Calculated properties

HSE predicts that the O_i-H_i complex in 4H-carborundum (4H polytype, charge 0, spin 1/2, about C1 symmetry, nucleus: Si with 4 C at 1.87 to 1.90 Å, 2.75 Å from the atom with the most spin) (remark: this charge is never the stable one; the isotropic part lacks core polarization) has a principal ²⁹Si hyperfine value (smallest in size) of -2.17 MHz, a principal ²⁹Si hyperfine value (middle in size) of 4.83 MHz and a principal ²⁹Si hyperfine value (largest in size) of 5.01 MHz.
HSE gives the N_Si-Au_Si complex in elemental silicon (Si) (charge 0, spin 1, about C3v symmetry, nucleus: Si with 3 Si at 2.34 Å and 1 Au at 2.41 Å, 2.41 Å from the atom with the most spin, mean of 3 alike) (remark: the ground state is unsure; the isotropic part lacks core polarization) a principal ²⁹Si hyperfine value (smallest in size) of -34.9 MHz, a principal ²⁹Si hyperfine value (middle in size) of -35.0 MHz and a principal ²⁹Si hyperfine value (largest in size) of -81.4 MHz.
HSE gives the N_O-B_Si complex in alpha-quartz silicon(IV) oxide (No. 154) (charge +1, spin 1/2, about C1 symmetry, nucleus: Si with 3 O at 1.59 to 1.60 Å and 1 N at 1.89 Å, 1.89 Å from the atom with the most spin) (remark: the isotropic part lacks core polarization) a principal ²⁹Si hyperfine value (smallest in size) of 24.3 MHz, a principal ²⁹Si hyperfine value (middle in size) of 25.6 MHz and a principal ²⁹Si hyperfine value (largest in size) of 27.0 MHz.
HSE gives the V_N-Ti_Si complex in β-trisilicon tetranitride (No. 176) (charge -3, spin 1, on the N site with 3 Si at a mean 1.74 Å, about Cs symmetry, nucleus: Si with 3 N at 1.79 to 1.84 Å and 1 Ti at 2.48 Å, 2.48 Å from the atom with the most spin, mean of 2 alike) (remark: the ground state is unsure; the isotropic part lacks core polarization) a principal ²⁹Si hyperfine value (smallest in size) of 59.0 MHz, a principal ²⁹Si hyperfine value (middle in size) of 64.1 MHz and a principal ²⁹Si hyperfine value (largest in size) of 68.4 MHz.
HSE predicts that the V_O-C_N complex in sinoite (disilicon dinitride oxide) (charge +2, spin 1/2, about C1 symmetry, nucleus: Si with 1 O at 1.62 Å and 3 N at 1.71 to 1.74 Å, 4.46 Å from the atom with the most spin) (remark: the isotropic part lacks core polarization) has a principal ²⁹Si hyperfine value (smallest in size) of -4.67 MHz, a principal ²⁹Si hyperfine value (middle in size) of -4.77 MHz and a principal ²⁹Si hyperfine value (largest in size) of -7.03 MHz.
HSE gives Si on Hf's site in HfZrO4 (Pc) (polar orthorhombic phase, Hf and Zr in alternate (001) planes, charge +1, spin 1/2, about C1 symmetry, nucleus: Si with 4 O at 1.62 to 1.70 Å and 1 Zr at 2.94 Å, part of the defect, 3.3 Å from the atom with the most spin) (remark: the isotropic part lacks core polarization) a principal ²⁹Si hyperfine value (smallest in size) of -0.14 MHz, a principal ²⁹Si hyperfine value (middle in size) of 0.88 MHz and a principal ²⁹Si hyperfine value (largest in size) of 0.95 MHz.